{"formula": "HfNbSe4", "case": "nanosheet, uniaxial strain ε_yy = +1%, y in-plane and ⊥ shortest lattice vector", "xc": "PBEsol+SOC", "vacuum work function [eV]": 5.02}
{"formula": "TlP", "case": "nanosheet", "xc": "HSEsol", "remark": "doubtful: this k-mesh is coarse for a metal", "vacuum work function [eV]": 5.56}
{"formula": "NbW2S3Se3", "case": "nanosheet", "xc": "rVV10", "remark": "doubtful", "vacuum work function [eV]": 5.85}
{"formula": "NbZrS2Te2", "case": "nanosheet", "xc": "r2SCAN", "vacuum work function [eV]": 4.88}
{"formula": "HfTe2", "case": "nanosheet", "xc": "PW91", "vacuum work function [eV]": 4.79}
{"formula": "TiTe2", "case": "sheet, +2.4% biaxial strain in its plane", "xc": "LDA", "vacuum work function [eV]": 5.12}
{"formula": "TiSnSe2Te2", "case": "nanosheet", "xc": "MS2", "remark": "doubtful", "vacuum work function [eV]": 5.46}
{"formula": "FeS", "case": "nanosheet", "xc": "PBE", "vacuum work function [eV]": 4.87}